First-principles data

crystal; system; method; remark; result
amorphous InGaZnO4; "O atom (bonded to 2 In and 1 Ga; 2.86 Å from the defect) at an O vacancy holding two H (charge +2; as one H on metal and a hydroxyl; the missing O was bonded to 3 In and 1 Zn; nearest metals Zn at 1.7 Å, In at 2.2 Å, In at 2.3 Å, In at 2.5 Å and Zn at 3.0 Å)"; HSE06 on r2SCAN geometries; "such values missed their lab check; a learned potential made the glass"; C_Q(¹⁷O) 6.07 MHz
amorphous In-Ga-Zn-O (In:Ga:Zn = 3:1:2); "O atom (bonded to 1 In, 1 Ga and 1 Zn; 2.38 Å from the defect) at an O vacancy holding two H (charge 0; as two H on metals; the missing O was bonded to 2 In, 1 Ga and 1 Zn; nearest metals In at 2.1 Å, In at 2.1 Å, Ga at 2.3 Å, Zn at 2.8 Å and Ga at 3.3 Å)"; r2SCAN; "such values missed their lab check; a learned potential made the glass; includes a lasting rearrangement of the glass"; "C_Q(¹⁷O) 5.55 MHz; ηQ 0.20"
amorphous In-Ga-Zn-O (In:Ga:Zn = 1:3:2); "O atom (bonded to 3 Ga; 2.88 Å from the defect) at an O vacancy (charge +2; the missing O was bonded to 1 In and 2 Ga; nearest metals Ga at 2.3 Å, In at 2.3 Å, Ga at 2.8 Å, Ga at 3.2 Å and Ga at 3.2 Å)"; LAK on r2SCAN geometries; "such values missed their lab check; a learned potential made the glass"; C_Q(¹⁷O) 4.60 MHz